[transition-state theory on optB88-vdW//r2SCAN+rVV10] Ru (0001), bare, reaction TiCl4 → TiCl3* + Cl* at a full inhibitor layer of butanethiol (bound by BuSH → C4H9S* + ½ H2; 5.7 per nm²), less one molecule per cell,, at a gas pressure of 10 Pa, in a 1.57 nm² simulation cell (remark: not checked against measurements; each molecule is taken to wait as the bound ion; from a constrained structure, not a true saddle; the adsorbed precursor is ionized, so this holds only at about one per cell; the inhibitors move aside, over an unknown barrier; the top may be a constrained point on the way into the layer; with estimated vibrations): log k (base 10, k in s⁻¹) for the surface reaction from the adsorbed state at 250 °C = 3.7
[transition-state theory on HSE06-D3(BJ)//r2SCAN+rVV10] amorphous SiO2 with 4.1 OH per nm², reaction O-[C3H9Si]* + ZrCl4 → O-ZrCl3* + [C3H9Si]Cl at a full inhibitor layer of (dimethylamino)trimethylsilane (bound by SiMe3(NMe2) + H* → SiC3H9* + C2H7N; 2.8 per nm²), less one molecule per cell,, 1.45 nm² cell, gas at 10 Pa (remark: not checked against measurements; one patch of a glass that a learned potential made; the slab has a lower form; with estimated vibrations): log k (base 10, k in s⁻¹) for the surface reaction from the adsorbed state at 250 °C = -4.2
[transition-state theory on HSE06-D3(BJ)//r2SCAN+rVV10] amorphous Al2O3 with 7.2 OH/nm², reaction O-H* + MoOF4 → O-MoOF3* + HF at a full inhibitor layer of aniline (bound by aniline + OH* → C6H6N* + H2O; 4.5 per nm²), at a gas pressure of 10 Pa, in a 1.11 nm² simulation cell (remark: not checked against measurements; from a constrained structure, not a true saddle; its electronic state is in doubt; one patch of a glass that a learned potential made; the slab has a lower form; the true top may be higher; with estimated vibrations): log k (base 10, k in s⁻¹) for the surface reaction from the adsorbed state at 400 °C = -2.7
[transition-state theory on ωB97M-V//r2SCAN+rVV10] amorphous HfO2 with 6.7 OH/nm², reaction O-H* + HfCp2Cl2 → O-Hf(C5H5)Cl2* + CpH (HfCp2Cl2 = dichlorobis(cyclopentadienyl)hafnium) at a full inhibitor layer of acetylacetone (enol) (bound by Hacac + OH* → C5H7O2* + H2O; 3.3 per nm²), less one molecule per cell,, at a gas pressure of 10 Pa, in a 1.19 nm² simulation cell (remark: not checked against measurements; from a constrained structure, not a true saddle; one patch of a glass that a learned potential made; with estimated vibrations): log k (base 10, k in s⁻¹) for the surface reaction from the adsorbed state at 250 °C = -14.9
[transition-state theory on rev-vdW-DF2//r2SCAN+rVV10] bare Cu(111), reaction Ta(NMe2)5 → Ta(NMe2)4* + NMe2* (Ta(NMe2)5 = pentakis(dimethylamido)tantalum) at a full inhibitor layer of acetic acid (bound by AcOH → C2H3O2* + ½ H2; 6.7 per nm²), 1.48 nm² cell, gas at 10 Pa (remark: not checked against measurements; a surface atom is drawn up, over an unknown barrier; from a constrained structure, not a true saddle; the inhibitors move aside, over an unknown barrier; with estimated vibrations): log k (base 10, k in s⁻¹) for the surface reaction from the adsorbed state at 250 °C = -6.8
[transition-state theory on optB88-vdW//r2SCAN+rVV10] W (110), bare, reaction [C8H20NSi]* + HfCp(NMe2)3 → NMe2* + [C8H20NSi]Hf(C5H5)(NMe2)2* (HfCp(NMe2)3 = (cyclopentadienyl)tris(dimethylamido)hafnium) at a full inhibitor layer of butyl(dimethylamino)dimethylsilane (bound by SiMe2(nBu)(NMe2) → SiC8H20N* + ½ H2; 2.0 per nm²), at a gas pressure of 10 Pa, in a 1.48 nm² simulation cell (remark: not checked against measurements; a structure isn't fully relaxed; from a constrained structure, not a true saddle; with estimated vibrations): log k (base 10, k in s⁻¹) for the surface reaction from the adsorbed state at 250 °C = -37.8
[transition-state theory on rev-vdW-DF2//r2SCAN+rVV10] TiN(111) capped by 1 ML O in the next-layer N positions, with one in three O bearing H, reaction O-H* + HfCp2Cl2 → O-Hf(C5H5)Cl2* + CpH (HfCp2Cl2 = dichlorobis(cyclopentadienyl)hafnium), at a gas pressure of 10 Pa, in a 0.93 nm² simulation cell (remark: this method missed its lab check on sticking probabilities; a structure isn't fully relaxed; the path was followed in a higher electronic state; with estimated vibrations): log k (base 10, k in s⁻¹) for the surface reaction from the adsorbed state at 250 °C = -4.4
[transition-state theory on optB88-vdW//r2SCAN+rVV10] hydroxylated (-111) surface of monoclinic ZrO2, with 4.5 bridging OH groups per nm², reaction O-H* + Mo(C6H6)2 → O-Mo(C6H6)(C6H6·H)*, at a gas pressure of 10 Pa, in a 1.33 nm² simulation cell (remark: r2SCAN+rVV10 missed its lab check on sticking probabilities; a lower path may exist; from a constrained structure, not a true saddle; with estimated vibrations): log k (base 10, k in s⁻¹) for the surface reaction from the adsorbed state at 250 °C = -13.3